{"formula": "hydroxylated β-Ga2O3(010) with a terminal-OH coverage of 5.8 per nm² and a bridging-OH coverage of 5.8 per nm²", "case": "reaction O-Sn(NMe2)3* + H2O → O-Sn(NMe2)2(OH)* + HNMe2 (co-reactant's ligand exchange; following O-H* + Sn(NMe2)4 → O-Sn(NMe2)3* + HNMe2; the grafted Sn is bonded to one O and one OH of the surface), 1.37 nm² surface cell", "xc": "r2SCAN+rVV10", "remark": "the reference surface relaxed to a lower form", "zero-point correction to the adsorption energy before reaction [eV]": 0.12, "zero-point correction to the reaction energy (from the separated reactants to the separated products) [eV]": 0.11}
{"formula": "HfZrO4", "sg": "Pc", "case": "La on Zr's site next to Y on Zr's site, polar orthorhombic phase, Hf and Zr in alternate (001) planes, charge -1, spin 1/2, about C1 symmetry, nucleus: Y with 8 O at 2.14 to 2.92 Å, part of the defect, 2.23 Å from the atom with the most spin", "xc": "HSE06", "remark": "this charge is never the stable one; the isotropic part lacks core polarization", "isotropic ⁸⁹Y hyperfine coupling a [MHz]": 8.08, "axial ⁸⁹Y hyperfine coupling b (A∥ = a + 2b) [MHz]": -0.48}
{"formula": "hexagonal lanthanum(III) oxide", "case": "C atom occupying a La lattice site, net magnetization 2 μB (q = +3), 1 μB (q = +2)", "xc": "HSE06", "remark": "the same atoms are lower as another defect; from an extrapolated curve; such values missed their lab check", "relaxation energy (charge +3, from the geometry of charge +2) [eV]": 1.00, "Huang Rhys factor (charge +3, from the geometry of charge +2)": 36}
{"formula": "amorphous In-Ga-Zn oxide (In:Ga:Zn = 2:3:1)", "case": "defect-free, quenched sample 3", "xc": "HSE06 ΔSCF on r2SCAN geometries", "remark": "such values missed their lab check; a learned potential made the glass", "change in the mean binding-energy difference O 1s less In 3d (relative to crystalline In2O3) [eV]": 0.19, "change in the mean binding-energy difference O 1s less Ga 2p (relative to crystalline β-Ga2O3) [eV]": -0.23, "change in the mean binding-energy difference O 1s less Zn 2p (relative to crystalline ZnO) [eV]": -0.31}
{"formula": "diamond-cubic germanium", "case": "In-vacancy complex (V(Ge)–In(Ge)), net magnetization 1 μB (q = 0), 0 μB (q = -1)", "xc": "HSE06", "remark": "it has rearranged away from the named sites; a lower electronic state was found; the spin is unsure; depends on the cell's size; such barriers missed their lab check, and real ones can be far lower", "Marcus capture barrier (hole capture at charge -1) [eV]": 0.13}
{"formula": "bare GaN(10-10)", "case": "surface Ga atom (bonded to 3 N, and to S of the adsorbate; 0.1 Å below the adsorbate-free surface's top heavy atom) beside intact adsorbed EtSH, coverage 1.01 per nm²", "xc": "r2SCAN on r2SCAN+rVV10 geometries", "remark": "at best metastable, as a reacted form is lower", "Bader charge of Ga (ground state) [e]": 1.53, "Bader charge of Ga (with the core hole, counting its charge) [e]": 1.82}
{"formula": "wurtzite AlN", "sg": "P63mc", "case": "Ge on Al's site next to Zr on Al's site, charge -1, spin 1/2, about Cs symmetry, nucleus: N with 3 Al at 1.86 to 1.90 Å and 1 Ge at 2.00 Å, 2.95 Å from the atom with the most spin", "xc": "PBEsol on HSE06 geometries", "isotropic ¹⁴N hyperfine coupling a [MHz]": 0.25, "axial ¹⁴N hyperfine coupling b (A∥ = a + 2b) [MHz]": 0.95, "quadrupole coupling eQVzz/h of ¹⁴N [MHz]": 0.83, "net spin on the atom (in its Voronoi cell) [electrons]": 0.027}
{"formula": "amorphous indium gallium oxide with an atomic In:Ga ratio of 1:1", "case": "O atom (bonded to 1 In and 2 Ga; 3.26 Å from the defect) at an O vacancy (charge +2; the missing O was bonded to 1 In and 2 Ga; nearest metals In at 2.4 Å, Ga at 2.9 Å, In at 3.3 Å, Ga at 3.4 Å and Ga at 3.5 Å)", "xc": "HSE06 on r2SCAN geometries", "remark": "such values missed their lab check; a learned potential made the glass; includes a lasting rearrangement of the glass", "quadrupole coupling C_Q of ¹⁷O [MHz]": 4.85}
{"formula": "an extra Ag atom in amorphous LaAlO3", "case": "charge 0, mean over cells' lowest sites", "xc": "PBEsol on r2SCAN geometries", "remark": "not checked against measurements; a learned potential made the glass", "solution energy (against bulk Ag) [eV]": 2.43, "solution energy (against a free Ag atom) [eV]": -0.66}
{"formula": "reaction Ru(CO)4* → Ru(CO)3* + CO* on Ru/Si-terminated CsCl-type RuSi(110) precovered with 3.1 N(CH3)2 per nm²", "case": "surface cell area 0.97 nm²", "xc": "harmonic transition-state theory on rev-vdW-DF2", "remark": "this method missed its lab check on clean surfaces' barriers; the surface itself rearranges; may be too fast, as any rise to the separated fragments isn't counted", "log10 of the forward rate constant in s⁻¹ (200 °C)": 2.7, "log10 of the forward rate constant in s⁻¹ (300 °C)": 4.4, "log10 of the forward rate constant in s⁻¹ (400 °C)": 5.6, "log10 of the reaction probability per collision from the gas (300 °C, if the layer doesn't block it)": 0.0}
{"formula": "amorphous SiO2 surface with 4.1 OH groups per nm²", "case": "band of the bend of OH bonded to Si (one mode per cell) at the reacting site after the step O-H* + O-SiMe2(NMe2)* → (O)2SiMe2* + HNMe2 (earlier: SiMe2(NMe2)2 binds at O-H and loses NMe2 as HNMe2), cell area 1.5 nm²", "xc": "PBEsol", "remark": "not checked against measurements; one small patch, and a learned potential made the glass; the product may have lower forms; rough, from few k-points", "infrared intensity (per cell, summed over both in-plane directions) [km/mol]": 230}
{"formula": "Y2Si2O7 glass", "case": "reaction Si-O + NH3 → Si-NH2 + H-O of one molecule with one Si-O bond, one typical bond, r = 1.67 Å, θ(Si–O–Si) = 123°, nearest neighbors of attacked Si: 4 O, of leaving O: 2 Si", "xc": "transition-state theory on r2SCAN+rVV10", "remark": "not checked against measurements; a learned potential made the glass; other bonds change too; includes the molecule's move from another atom, where it may react more easily; rough, as the saddle's unstable mode wasn't resolved; no tunnelling or back reaction", "log10 of the prefactor in s⁻¹ (including the zero-point term, 25 °C)": 13.6, "log10 of the prefactor in s⁻¹ (including the zero-point term, 400 °C)": 13.3, "log10 of the prefactor in s⁻¹ (including the zero-point term, 900 °C)": 13.1}
{"formula": "gas-phase dissociative ionization e⁻ + SnH3(OSiMe3) → SnH3⁺ + OSiMe3 + 2 e⁻", "xc": "CCSD(T)//ωB97X-D3(BJ)", "remark": "not checked against measurements", "thermochemical threshold energy at 0 K [eV]": 11.80}
{"formula": "single O vacancy in the near-interface region of an amorphous Al2O3/(-201)-oriented β-Ga2O3 structure", "case": "site 3.3 Å inside β-Ga2O3, measured from interface 1, coordinated by 3 Ga", "xc": "HSE06", "remark": "one site in one model", "net spin moment (charge state 0) [μB]": 0.00, "shortest distance across the vacancy, Ga-Ga (charge state 0) [Å]": 2.64}
{"formula": "monoclinic hafnium dioxide", "case": "Ta–N complex (Ta(Hf)–N(O)), charge +1, spin 1/2, on the O site with 3 Hf at a mean 2.08 Å, about C1 symmetry, nucleus: Hf with 6 O at 2.03 to 2.24 Å and 1 N at 2.22 Å, 2.22 Å from the atom with the most spin", "xc": "r2SCAN on HSE06 geometries", "remark": "hardly checked against measurements for such a metal; this charge is never the stable one; the isotropic part lacks core polarization", "isotropic ¹⁷⁷Hf hyperfine coupling a [MHz]": -17.5, "axial ¹⁷⁷Hf hyperfine coupling b (A∥ = a + 2b) [MHz]": -0.66}
{"formula": "diamond(111), with one H on each top C atom, after replacing 1.1 H per nm² by F", "case": "removal of one surface atom as CF(g), 0.88 nm² surface cell", "xc": "rev-vdW-DF2//r2SCAN+rVV10", "remark": "not checked against measurements; an upper bound", "removal energy (at the easiest site found, with any ligands taken from the surface) [eV]": 9.85}
{"formula": "zirconium(IV) carbide", "sg": "Fm-3m, #225", "case": "Fe hopping between interstitial positions", "xc": "optB86b-vdW on r2SCAN geometries", "magnetic moment of Fe (at the transition state) [μB]": 0.65}
{"formula": "anatase TiO2 supercell of 12 formula units with 4 Zn and 8 Sb substituting for Ti", "case": "lowest-energy configuration found, zero stress, space group Cm, ideal anatase axes with a ≤ b", "xc": "PBEsol", "remark": "the same calculation in r2SCAN+rVV10 missed its lab check", "soft-mode frequency along a [cm-1]": 249, "soft-mode frequency along b [cm-1]": 210, "soft-mode frequency along c [cm-1]": 346}
{"formula": "pristine Ir(111)", "case": "band of the rock of CH3 bonded to Ir (mixed with the rock of CH3 bonded to Ga; 2 modes per cell) at the reacting site after the step GaMe3 → GaMe2* + Me*, cell area 1.0 nm²", "xc": "r2SCAN+rVV10", "remark": "not checked against measurements; the product may have lower forms", "infrared intensity (per cell, field normal to the surface) [km/mol]": 11}
{"formula": "bixbyite indium sesquioxide", "sg": "Ia-3, #206", "case": "Cd atom occupying an In lattice site, In site type: 6 × O at mean 2.19 Å, spin polarization 1 μB at q = 0 and 0 μB at q = -1", "xc": "HISS", "mass-weighted displacement ΔQ between the charge states (0/-1) [amu^½ Å]": 1.64, "largest displacement of an atom between the charge states (0/-1) [Å]": 0.10}
{"formula": "amorphous indium gallium oxide with an atomic In:Ga ratio of 2:1", "case": "O atom (bonded to 3 In and 1 Ga; 3.81 Å from the defect) at an O vacancy (charge +2; the missing O was bonded to 4 In; nearest metals In at 1.8 Å, In at 2.3 Å, In at 2.5 Å, In at 2.8 Å and Ga at 3.5 Å)", "xc": "LAK on r2SCAN geometries", "remark": "such values missed their lab check; a learned potential made the glass; includes a lasting rearrangement of the glass; the sign means little, as η is near 1", "quadrupole coupling C_Q of ¹⁷O [MHz]": 2.36}
{"formula": "aqueous-phase Zn–O bond scission by H2SO4 in the Zn(OH)(H2O)2–OZn(OH)(H2O)2 cluster model of In-, Ga-, Zn- or Sn-based oxides (IGZO, ITO, etc.)", "case": "3 additional explicit water molecules, 1 M preassociated etchant, incoming ligand binds to the metal first", "xc": "PBE0-D3(BJ)/SMD//B3LYP-D4", "remark": "this method missed its lab check; includes the metal's uptake of water; the metal may hold too few waters; forms with a further bridge, which can be much lower, were left out", "Gibbs energy of the first transition state relative to the separated reactants (Zn-O forms, 25 °C) [kJ/mol]": -95.0, "Gibbs energy of the second transition state relative to the separated reactants (Zn-O breaks, 25 °C) [kJ/mol]": -89.4}
{"formula": "the gas-phase insertion SiH2I2 + SiF2 → SiH2ISiF2I", "xc": "transition-state theory with Eckart tunneling on r2SCAN-D4//ωB97X-D3(BJ)", "remark": "the same calculation in ωB97M-V missed its lab check on rates; may be far slower at low pressure", "log10 of the rate constant in cm³ molecule⁻¹ s⁻¹ (100 °C, high-pressure limit)": -18.6, "log10 of the rate constant in cm³ molecule⁻¹ s⁻¹ (200 °C, high-pressure limit)": -17.7, "log10 of the rate constant in cm³ molecule⁻¹ s⁻¹ (300 °C, high-pressure limit)": -17.1, "log10 of the rate constant in cm³ molecule⁻¹ s⁻¹ (400 °C, high-pressure limit)": -16.7}
{"formula": "reaction HI* → H* + I* on Ru(0001) precovered with 0.6 cymene per nm²", "case": "1.59 nm² cell, cymene: p-cymene", "xc": "optB88-vdW//rev-vdW-DF2", "remark": "not checked against measurements; an adsorbed state may be short-lived", "reaction energy (each species adsorbed separately) [eV]": -2.15}
{"formula": "zinc-blende GaAs", "sg": "F-43m", "case": "Be on Ga's site next to a vacancy of As, charge -1, spin 1/2, about Cs symmetry, nucleus: Ga with 3 As at 2.51 to 2.64 Å and 1 Ga at 2.85 Å, 3.55 Å from the atom with the most spin, mean of 2 alike", "xc": "HSE06", "remark": "this charge is never the stable one; the isotropic part lacks core polarization", "principal ⁶⁹Ga hyperfine value (smallest in size) [MHz]": 212, "principal ⁶⁹Ga hyperfine value (middle in size) [MHz]": 220, "principal ⁶⁹Ga hyperfine value (largest in size) [MHz]": 242}
{"formula": "amorphous In-Ga-Zn oxide (In:Ga:Zn = 1:1:4)", "case": "O atom (neighbours Ga at 1.84 Å (which has 4 O), Ga at 1.88 Å (5 O), Zn at 2.02 Å (5 O), Zn at 2.25 Å (5 O)), defect-free, quenched sample 6, 1 eV broadening, energy scale calibrated to ZnO's measured peak", "xc": "r2SCAN with half a core hole", "remark": "not checked against measurements; a learned potential made the glass", "peak cross-section of the O K-edge absorption (1st of 3 peaks) [Mb]": 0.96, "peak cross-section of the O K-edge absorption (2nd of 3 peaks) [Mb]": 1.01, "peak cross-section of the O K-edge absorption (3rd of 3 peaks) [Mb]": 0.43}
{"formula": "clean TiN(100) surface", "case": "etch step *NH2 + *NH → *N + NH3(g) (NH3 forming from NH2 and a neighbouring NH; once the site has reacted with 3 HBr), 1.16 nm² surface cell", "xc": "r2SCAN+rVV10", "remark": "not checked against measurements; its electronic state is in doubt; the initial surface may have a lower form; the reference surface relaxed to a lower form", "reaction energy (to the adsorbed products, before desorption) [eV]": -1.08}
{"formula": "am-Al2O3 with a surface F concentration of 7.2 at./nm²", "case": "C atom (bonded to 3 H and Al; one of 2 alike) of intact adsorbed AlMe2(OiPr), coverage 0.90 × 10¹⁴ cm⁻²", "xc": "PBEsol ΔSCF on r2SCAN+rVV10 geometries", "remark": "not checked against measurements; one small patch, and a learned potential made the glass; the surface is metastable, as it has a lower form; a bond of the surface opens", "core-level C 1s binding-energy shift (relative to C bonded to 3 H and Al in gaseous AlMe2(OiPr)) [eV]": -0.51}
{"formula": "bare W(110) surface", "case": "reaction Et* → CH2=CH2* + H* (ligand's decomposition on a metal; following C2H6 → Et* + H), 1.13 nm² surface cell", "xc": "r2SCAN+rVV10", "zero-point correction to the activation barrier [eV]": -0.13, "zero-point correction to the reaction energy [eV]": -0.12}
{"formula": "Si-site-doped SiGe (F-43m) with 7.3×10²⁰ V atoms per cm³ (3.12% of that sublattice)", "case": "ordered alloy phase, periodic dopants in the neutral charge state, undoped r2SCAN lattice vectors, spin-orbit effects omitted", "xc": "r2SCAN", "remark": "not checked against measurements", "mean energy of the majority-spin V d level in the valence band (above the valence band edge) [eV]": -0.47, "bottom of the majority-spin V d level in the valence band (above the valence band edge) [eV]": -1.21, "top of the majority-spin V d level in the valence band (above the valence band edge) [eV]": -0.17, "filling of the majority-spin V d level in the valence band [%]": 99, "share on V of the majority-spin V d level in the valence band [%]": 59}
{"formula": "P6₃mc phase of GaN with 1.39% of its nitrogen atoms replaced by chlorine (6.1×10²⁰ cm⁻³)", "case": "periodic dopants in the neutral charge state, lattice vectors of the r2SCAN-relaxed undoped host, spin-orbit effects omitted", "xc": "TASK on r2SCAN geometries", "remark": "not checked against measurements", "Fermi level above the conduction band edge [eV]": 1.322}
{"formula": "amorphous indium gallium oxide with an atomic In:Ga ratio of 1:5", "case": "Ga atom (bonded to 4 O at 1.82 to 1.96 Å), quenched structure 5, no defects", "xc": "r2SCAN with semicore states", "remark": "such values missed their lab check; a learned potential made the glass", "quadrupole coupling C_Q of ⁷¹Ga [MHz]": 22.2}